HSE06 gives a H–N defect pair (Hᵢ–N(O)) in rutile GeO₂ (space group No. 136) (charge +1, spin 1/2, about Cs symmetry, nucleus: Ge with 5 O at 1.82 to 2.05 Å and 1 N at 1.90 Å, 1.9 Å from the atom with the most spin, mean of 2 alike) a nuclear quadrupole coupling constant CQ of ⁷³Ge of 40.5 MHz, a η of 0.22, a net spin within the atom's Voronoi cell of -0.007 electrons, a l = 0 projected spin population in the atom's PAW sphere of -0.007 electrons, a p-projected spin magnetization within the atom's PAW sphere of -0.010 electrons and an integrated d spin density inside the atomic PAW sphere of 0.002 electrons.